DFT (PBE) gives orthorhombic SiGe (No. 51) (+3.6% strain along [001], no Poisson relaxation) a lowest zone-center optical phonon frequency (negative if imaginary) of 102.2 1/cm.

MACE-MPA-0 (machine-learned potential) predicts that rhombohedral Fe4GeSi3 (No. 146) has a lowest zone-center optical phonon frequency (negative if imaginary) of 155.7 1/cm.

PET-MAD-S 1.6 (machine-learned potential) gives orthorhombic GaYS2H2 (No. 25) a lowest zone-center optical phonon frequency (negative if imaginary) of -619.0 1/cm.

In experiments on Pb0.5Sr0.5TiO3 (alloy), the refractive index is 2.27 (film, at 532 nm). DFT (PBE) predicts that cubic Ti2PbSrO6 (No. 225) has a lowest zone-center optical phonon frequency (negative if imaginary) of -153.4 1/cm, an ε_∞ (isotropic average) of 7.445, a mean long-wavelength refractive index of 2.729 and a n_e − n_o of 0.000.

REBO (force field) predicts that a 2D form of MoS2 (under an in-plane biaxial strain of +2%) has a lowest zone-center optical phonon frequency (negative if imaginary) of 280.9 1/cm.

SevenNet-0 (machine-learned potential) predicts that La4CuInO8 (C2/m) has a lowest zone-center optical phonon frequency (negative if imaginary) of -117.0 1/cm.

DFT (PBEsol) predicts that a 2D form of ZrCl (under an in-plane biaxial strain of +1.6%) has a lowest zone-center optical phonon frequency (negative if imaginary) of 86.04 1/cm.

Measurements on unstrained AlN (P63mc) find an electronic permittivity of 4.6. DFT (PBE) predicts that wurtzite AlN ((0001) biaxial strain, ε = +0.75%) has a lowest zone-center optical phonon frequency (negative if imaginary) of 239.5 1/cm and an ε_∞ (isotropic average) of 4.562.

DFT (PBEsol) gives tetragonal TiBa2O4 (No. 139) a lowest zone-center optical phonon frequency (negative if imaginary) of -87.96 1/cm and an ε_∞ (isotropic average) of 5.274.

MACE-MPA-0 (machine-learned potential) gives hexagonal GaPt2Co2Ge (No. 187) a lowest zone-center optical phonon frequency (negative if imaginary) of 29.16 1/cm.

SevenNet-l3i5 (machine-learned potential) gives hexagonal SnCdHf4C2 (No. 187) a lowest zone-center optical phonon frequency (negative if imaginary) of 35.17 1/cm.

PET-OMAD-S (machine-learned potential) predicts that ZrTaC2 (P4/mmm) has a lowest zone-center optical phonon frequency (negative if imaginary) of 187.2 1/cm.